First-principles data

Crystal	Space group	System	Theory	Result
TaHfW2	Fm-3m, No. 225	on the lattice of TaNbW2	SCAN	density of states within about 0.2 eV of the Fermi level 1.047 states/eV per atom; mean Fermi velocity 6.061 10⁵ m/s
Nb2Co4Si3	P-3m1, No. 164	on the lattice of Nb2Co4Al3	HSE06	density of states within about 0.2 eV of the Fermi level 0.159 states/eV per atom; spin polarisation near the Fermi level -4.50 %; largest spin moment on one atom 1.671 μB